Computed values

compound	symmetry	system	theory	remark	result
NiCu₂	I4/mmm, No. 139	fixed PdCu₂ cell	optPBE-vdW	-	density of states within about 0.2 eV of the Fermi level 0.583 states/eV per atom; mean Fermi velocity 4.137 10⁵ m/s
TaSe2	R-3m	-0.75% uniaxial strain along [11-20]	r2SCAN+D3(BJ)	-	density of states within about 0.2 eV of the Fermi level 0.522 states/eV per atom; mean Fermi velocity 5.120 10⁵ m/s; energy relative to the unstrained cell 0.511 meV/atom; uniaxial stress, positive in tension -1.030 GPa
Ta₂V₃Ni	R3̄m, No. 166	-	vdW-DF2	-	density of states within about 0.2 eV of the Fermi level 1.270 states/eV per atom
PbHgSeTe	P-6m2	-	DFT (LDA)	-	density of states within about 0.2 eV of the Fermi level 0.132 states/eV per atom
Hf4AuGeC2	P-6m2	-	v2-sregTM	doubtful: the average over energy may be far from the value at the Fermi level itself, and can even change the other way	density of states within about 0.2 eV of the Fermi level 0.452 states/eV per atom
Ti₄RhPd	P4/mmm, No. 123	-3% equibiaxial strain in (001)	AM05	-	density of states within about 0.2 eV of the Fermi level 0.667 states/eV per atom; energy relative to the unstrained cell 15.20 meV/atom; mean in-plane stress, positive in tension -4.570 GPa
Hf2TaSe3Te3	P3m1	-4.5% biaxial strain in the (0001) plane, other dimensions held	r2SCAN+D3(BJ)	doubtful	density of states within about 0.2 eV of the Fermi level 0.409 states/eV per atom
SrCaMg4Ga2Sn2	Amm2	-	BEEF-vdW	-	density of states within about 0.2 eV of the Fermi level 0.304 states/eV per atom
GeSiC	Imm2, No. 44	-	vdW-DF3-opt2	-	density of states within about 0.2 eV of the Fermi level 0.064 states/eV per atom
CoPdNi2	R3m	-	DFT-HSE06	-	density of states within about 0.2 eV of the Fermi level 0.308 states/eV per atom; spin polarisation near the Fermi level -21.29 %; largest spin moment on one atom 2.221 μB
Nb3C2	P4/mbm	on the lattice of Nb3B2	AM05	-	density of states within about 0.2 eV of the Fermi level 0.486 states/eV per atom
Cs₂NaCdF₆	Fm3̄m, No. 225	+3.6% biaxial (001) strain at constant perpendicular cell length	DFT-r2SCAN	-	density of states within about 0.2 eV of the Fermi level 0.890 states/eV per atom; energy relative to the unstrained cell 11.48 meV/atom; mean in-plane stress, positive in tension 2.564 GPa